Simulation summary

We ran r²SCAN on triclinic LaNi$_4$O$_{12}$Sb$_3$ in P1, triclinic and found that its calculated band-gap energy is 1.78 eV.
When the (010) surface of Zr3GeN in Cmcm (slab: large) is calculated with RPBE, the RPBE ΔE$_{ads}$(*H) is -0.82 eV.
When the (13-1) monoclinic Ni$_7$Pt$_5$ surface in P2, monoclinic is calculated with r²SCAN (remark: on the second side of (13−1), with the saddle 0.64 eV below the gas), the energy barrier for dissociating gaseous H$_2$S on the surface (r²SCAN) is 0.00 eV.
We ran RPBE on the (0001) hexagonal MgNSc$_2$ surface in P6$_3$/mmc, hexagonal (remark: on the Sc side of (0001), nearest to Sc) and found that its DFT-RPBE H$_2$ dissociation barrier starting from the gas-phase molecule is 0.16 eV, its RPBE transition-state energy for H$_2$ dissociation is 0.16 eV and its final-state energy E$_{FS}$ for H$_2$ dissociation (adjacent fragments, RPBE) is -1.98 eV.
We ran r²SCANh on tetragonal O$_{40}$SiSr$_{24}$Ti$_7$ in I-4m2, tetragonal and found that its E$_f$ is -3.21 eV per atom.
When tetragonal Al$_2$GeMgN$_4$ in I-42m, tetragonal is calculated with the study of doping limits (r²SCAN, against HSE06's band edges), the n-type doping limit below the CBM is 1.66 eV, the VBM-referenced Fermi energy at the hole-doping limit is 2.07 eV and the lesser of the p-type doping limit above E$_V$ and the n-type doping limit below E$_C$ is 1.66 eV.
When perovskite BiInO$_3$ in Pna2$_1$, orthorhombic is calculated with r²SCAN, the E$_f$ is -1.54 eV per atom.
When orthorhombic AgKNd$_2$S$_4$ in Cmcm, orthorhombic is calculated with r²SCAN+rVV10 (remark: no self-trapped carrier was found), the hole self-trapping energy is 0.00 eV.